Q: What does PET-OMAD-S (machine-learned potential) give for ZrTaSi2 [Pmmm]?
A: The modulus of rigidity (Hill average) is 54.06 GPa, the Hill Young's modulus EH is 145.2 GPa, the Hill-averaged Poisson ratio is 0.343, the polycrystalline longitudinal sound velocity is 5.228 km s⁻¹, the aggregate shear-wave velocity VS is 2.554 km s⁻¹ and the Debye temperature from elastic wave velocities is 335.9 K.

Task: estimate the DFT-PBEsol result for ruthenium diselenide [Pnnm, #58].
Answer: modulus of rigidity (Hill average) 88.28 GPa and Hill Young's modulus EH 221.3 GPa